{"compound": "Y-doped wurtzite GaN with Y on 16.7% of cation sites", "system": "(0001)-oriented film at +3% biaxial strain, single Ga40Y8N48 special quasirandom structure, lowest unconstrained polarization-switching path found for 48 formula units", "method": "DFT-PBEsol", "remark": "not checked against measurements", "energy barrier to polarisation reversal, ΔE_b [meV per formula unit]": 72.3}
{"compound": "La-doped wurtzite AlN with La on 16.7% of cation sites", "system": "(0001)-oriented film at 0% biaxial strain, single Al40La8N48 special quasirandom structure, lowest unconstrained polarization-switching path found for 48 formula units", "method": "DFT (LDA)", "remark": "not checked against measurements", "energy barrier to polarisation reversal, ΔE_b [meV per formula unit]": 46.6}
{"compound": "Mg,O-codoped wurtzite AlN with 4.17% of the cation sites occupied by Mg and 4.17% of the anion sites by O", "system": "σ = 0, Al46Mg2N46O2 SQS (one configuration), lowest path found for P reversal of 48 f.u., no constraint on the path", "method": "DFT-r2SCAN", "remark": "not checked against measurements", "energy barrier to polarisation reversal, ΔE_b [meV per formula unit]": 83.1}
{"compound": "12.5% Ge-substituted polar orthorhombic ZrO2 (space group Pca21), clustered dopant configuration", "system": "free of stress, Zr28Ge4O64 per cell, easiest unconstrained route found for 180° polarization switching in 32 formula units", "method": "DFT-r2SCAN", "remark": "not checked against measurements", "energy barrier to polarisation reversal, ΔE_b [meV per formula unit]": 5.4}
{"compound": "(Ca, Zr)-codoped w-AlN with Ca on 8.33% and Zr on 8.33% of cation sites", "system": "σ = 0, Al40Ca4Zr4N48 SQS (one configuration), lowest path found for P reversal of 48 f.u., no constraint on the path", "method": "r2SCAN+rVV10", "remark": "not checked against measurements", "energy barrier to polarisation reversal, ΔE_b [meV per formula unit]": 71.4}
{"compound": "polar orthorhombic (Pca21) ZrO2 with Sc on 12.5% of the cation sites and Nb on 12.5% of the cation sites", "system": "zero stress, single Zr24Sc4Nb4O64 SQS, homogeneous polarization switching via the tetragonal phase", "method": "HSE06 on r2SCAN+rVV10 geometries", "remark": "not checked against measurements", "energy barrier to polarisation reversal, ΔE_b [meV per formula unit]": 35.9}
{"compound": "polar orthorhombic (Pca21) HfO2 with Ca on 6.25% of the cation sites and Mo on 6.25% of the cation sites", "system": "stress-free, one quasi-random Hf28Ca2Mo2O64 cell, lowest unconstrained path found for polarization reversal in 32 formula units", "method": "DFT-r2SCAN", "remark": "not checked against measurements; the saddle is unconfirmed", "energy barrier to polarisation reversal, ΔE_b [meV per formula unit]": 22.7}
{"compound": "polar orthorhombic (Pca21) Hf0.5Zr0.5O2 with Y on 6.25% of the cation sites and compensating vacancies on 1.56% of the O sites", "system": "(001) film at +1% biaxial strain, one quasi-random Hf15Zr15Y2O63 cell, uniform polarization reversal with oxygen crossing the cation planes, through Pbcm", "method": "DFT (LDA)", "remark": "not checked against measurements", "energy barrier to polarisation reversal, ΔE_b [meV per formula unit]": 146.7, "energy offset of the reversed-polarization state from the starting state, without dopant migration [meV per formula unit]": 3.3, "spontaneous polarization P_s (half the switched charge along c) [μC cm⁻²]": 66.7}
{"compound": "wurtzite ZnO with Mg on 50% of the cation sites", "system": "(0001) film at +3% biaxial strain, one quasi-random Zn24Mg24O48 cell, uniform polarization reversal through the layered hexagonal structure", "method": "HSE06 on r2SCAN+rVV10 geometries", "remark": "not checked against measurements", "energy barrier to polarisation reversal, ΔE_b [meV per formula unit]": 56.5}
{"compound": "polar o-ZrO2 with 18.8% of the cations replaced by Bi and 4.69% of the O sites left vacant as compensation", "system": "σ = 0, Zr26Bi6O61 SQS (one configuration), lowest path found for P reversal of 32 f.u., no constraint on the path", "method": "DFT (LDA)", "remark": "not checked against measurements; a more distorted form of the stress-free polar phase is lower", "energy barrier to polarisation reversal, ΔE_b [meV per formula unit]": 55.6}
{"compound": "polar orthorhombic (Pca21) ZrO2 with Sr on 3.12% of the cation sites and compensating vacancies on 1.56% of the O sites", "system": "(001) film at -2% biaxial strain, one quasi-random Zr31SrO63 cell, uniform polarization reversal with the polar and spacer layers swapping roles", "method": "DFT (LDA)", "remark": "not checked against measurements", "energy barrier to polarisation reversal, ΔE_b [meV per formula unit]": 44.5, "energy offset of the reversed-polarization state from the starting state, without dopant migration [meV per formula unit]": 27.7, "spontaneous polarization P_s (half the switched charge along c) [μC cm⁻²]": 56.1}
{"compound": "polar orthorhombic (Pca21) HfO2 with La on 6.25% of the cation sites and Ta on 6.25% of the cation sites", "system": "stress-free, one quasi-random Hf28La2Ta2O64 cell, uniform polarization reversal with the polar and spacer layers swapping roles", "method": "HSE06 on r2SCAN+rVV10 geometries", "remark": "not checked against measurements; may be too low, as this method's own top may lie elsewhere; another path to the same state is lower", "energy barrier to polarisation reversal, ΔE_b [meV per formula unit]": 25.8}
{"compound": "wurtzite AlN with Mg on 4.17% of the cation sites and Hf on 4.17% of the cation sites", "system": "stress-free, one quasi-random Al44Mg2Hf2N48 cell, uniform polarization reversal through the layered hexagonal structure", "method": "r2SCAN+rVV10", "remark": "not checked against measurements", "energy barrier to polarisation reversal, ΔE_b [meV per formula unit]": 188.8, "energy offset of the reversed-polarization state from the starting state, without dopant migration [meV per formula unit]": 2.4, "spontaneous polarization P_s (half the switched charge along c) [μC cm⁻²]": 130.5}
{"compound": "polar o-Hf0.5Zr0.5O2 with 6.25% of the cations replaced by Cr and 1.56% of the O sites left vacant as compensation", "system": "σ = 0, Hf15Zr15Cr2O63 SQS (one configuration), lowest path found for P reversal of 32 f.u., no constraint on the path", "method": "HSE06 on r2SCAN+rVV10 geometries", "remark": "not checked against measurements; the saddle is unconfirmed", "energy barrier to polarisation reversal, ΔE_b [meV per formula unit]": 37.2}
{"compound": "Mo-doped polar orthorhombic (Pca2_1) HfO2 with Mo on 6.25% of the cation sites and compensating vacancies on 3.12% of the cation sites", "system": "mechanically free, single SQS configuration Hf29Mo2O64, uniform polarization flip, spacer layers turn polar and polar layers turn into spacers", "method": "DFT-r2SCAN", "remark": "not checked against measurements; another path to the same state is lower", "energy barrier to polarisation reversal, ΔE_b [meV per formula unit]": 50.6}
{"compound": "polar orthorhombic (Pca21) ZrO2 with Sc on 3.12% of the cation sites and Nb on 3.12% of the cation sites", "system": "σ = 0, Zr30ScNbO64 SQS (one configuration), lowest path found for P reversal of 32 f.u., no constraint on the path", "method": "HSE06 on r2SCAN+rVV10 geometries", "remark": "not checked against measurements", "energy barrier to polarisation reversal, ΔE_b [meV per formula unit]": 36.0}